With the learned potential PET-OMATPES (at r²SCAN's structures), we obtain for Cs2NaFe3O6 [C2] an E_f (MLIP) of -1.685 eV per atom, a machine-learned force field energy relative to decomposition products of other compositions of 24 meV atom⁻¹ and a pressure predicted by a machine-learning interatomic potential for the DFT-relaxed cell of 3.3 GPa.